DFT results

DFT-r2SCAN predicts that a Ge dangling bond (backed by two Ge and one O) with added H near the interface of Al2O3 on Ge(001) (0.8 Å into the Ge from interface 1, the upper (001) face of Ge against Al2O3) (remark: one site in one model; this method missed its lab check) has a relaxed Ge-H bond length, charge 0 of 1.539 Å, a harmonic ν(Ge-H) at charge state 0 of 2078 cm-1, a fundamental Ge-H stretch frequency (anharmonic), charge state 0 of 2014 cm-1, a harmonic ω(Ge-D) at charge state 0 of 1480 cm-1 and an anharmonic Ge–D stretching-mode wavenumber (q = 0) of 1447 cm-1.
ωB97X-D3(BJ) predicts that gaseous Ge2H4⁺ (doublet, cation of: digermene) has a bond length r(Ge-H) of 1.515 Å and a r(Ge-Ge) of 2.298 Å.
DFT-r2SCAN gives a Ge dangling bond (backed by two Si and one Ge) with added H near the interface of SiO2 on relaxed Si0.5Ge0.5(001) (z = 1.4 Å into Si0.5Ge0.5, with z = 0 at interface 1) (remark: one site in one model; this method missed its lab check) a relaxed Ge-H bond length, charge 0 of 1.522 Å, a harmonic ν(Ge-H) at charge state 0 of 2159 cm-1, a fundamental Ge-H stretch frequency (anharmonic), charge state 0 of 2099 cm-1, a harmonic ω(Ge-D) at charge state 0 of 1538 cm-1 and an anharmonic Ge–D stretching-mode wavenumber (q = 0) of 1507 cm-1.